Formula & Case & Theory & Average electron velocity over the first 50 nm at 100 kV/cm [10⁷ cm/s] & Electron mobility parallel to the electric field (Monte Carlo) [cm²/(V s)] \\
\hline
phenacite-type Ge3N4 & bands: hse06, direction: fastest, kelvin: 300, field: 100, length: 50 & ensemble Monte Carlo (on r²SCAN's valleys corrected by HSE06) & 1.69 & 530 \\